DFT results

Q: What does PBEsol ΔSCF on r²SCAN+rVV10 geometries give for a surface Pt atom (bonded to 9 Pt, and to 2 C of the adsorbate; 0.2 Å above the adsorbate-free surface's top heavy atom) beside intact adsorbed hexafluoroacetylacetone (enol) on pristine Pt(111) (at a coverage of 0.94/nm²) (remark: its lab check passed, but had no case like this)?
A: The binding energy of the Pt 4f7/2 photoemission line (zero at the Fermi level, calibrated using one measured line) is 71.52 eV and the Pt 4f7/2 BE shift from the substrate signal is 0.46 eV.